First-principles data

DFT-HSE06 run on As dangling bond (backed by two Ga and one In) with added OH near the interface of Al2O3 on In0.5Ga0.5As(110), 0.6 Å into the In0.5Ga0.5As from interface 1, the upper (110) face of In0.5Ga0.5As against Al2O3 (remark: one site in one model; one charge is only metastable; a lower structure may be missing; the passivant also bonds to other atoms; the passivant doesn't stay bonded at the defect; the defect moves or rebonds away from this site; a nearby site is lower; a lower state of another sort isn't counted; its depth differs with its charge; this method missed its lab check) finished: thermodynamic charge transition level ε(0/-1) referenced to the In₀.₅Ga₀.₅As valence band maximum = -0.21 eV